formula, symmetry, case, theory, remark, result
Se4I4BrCl3, #1, -, rVV10, -, volume 35.8 Å^3/atom
InGeGaTe3, #107, "(100) biaxial strain, ε = -1%", DFT-PBEsol, without LO-TO splitting, highest Γ-point phonon frequency 133 1/cm